When a surface Ru atom (bonded to 9 Ru, and to 2 C of the adsorbate; 0.2 Å above the adsorbate-free surface's top heavy atom) beside intact adsorbed CoCp(CO)2 on Ru(0001) (clean surface) (adsorbate coverage of 0.99 per nm²) is calculated with RPBE ΔSCF on r2SCAN+rVV10 geometries (remark: its lab check passed, but had no case like this; at best metastable, as a reacted form is lower), the core-level Ru 3d5/2 binding energy (from the Fermi level, calibrated to one measured line) is 279.75 eV and the core-level Ru 3d5/2 binding-energy shift (relative to the substrate's own line) is -0.25 eV.

We ran PBEsol ΔSCF on r2SCAN+rVV10 geometries on a surface Ru atom (bonded to 6 Al and 4 Ru, and to Cl of the adsorbate; 0.1 Å above the adsorbate-free surface's top heavy atom; one of 2 alike) beside reacted AlMeCl2 (split into CH3AlCl (on Ru) and Cl (on Al and Ru)) on bare RuAl(110) (coverage 1.00 per nm²) (remark: its lab check passed, but had no case like this; its calibration, in a metal, may not carry over; other products may be lower) and found that its core-level Ru 3d5/2 binding energy (from the Fermi level, calibrated to one measured line) is 278.65 eV.

When a Ru atom (in C10H9Ru; bonded to 10 C, and to Pt of the surface) of the adsorbed product of the step RuCp2 → C10H9Ru* + H* (RuCp2 dissociates at a C-H bond of a ring) on Pt(111) (clean surface) (adsorbate coverage of 0.94 per nm²) is calculated with r2SCAN ΔSCF on r2SCAN+rVV10 geometries (remark: its lab check passed, but had no case like this; the program warned about the relaxation's electronic state; its calibration, in a metal, may not carry over; the product may have lower forms; less sure for a transition metal in a compound), the core-level Ru 3d5/2 binding energy (from the Fermi level, calibrated to one measured line) is 280.40 eV.